PdNiAl3 (P3m1) | DFT-LDA | lowest zone-center optical phonon frequency (negative if imaginary) 170.4 cm⁻¹